DFT results

compound  symmetry  case  functional  result
MnIr3  Pm-3m  -  DFT-PBEsol  density of states within about 0.4 eV of the Fermi level 0.953 states/eV per atom; spin polarisation near the Fermi level 35.52 %; largest spin moment on one atom 2.288 μB; magnetocrystalline anisotropy (positive for an easy axis) 0.000 meV/atom; magnetocrystalline anisotropy per volume (positive for an easy axis) 0.000 MJ/m³; orbital moment of the most magnetic element 0.127 μB
NbRh2Al  P4/mmm  neutral Al vacancy, 32-atom cell  DFT-r2SCAN  density of states within about 0.4 eV of the Fermi level 0.618 states/eV per atom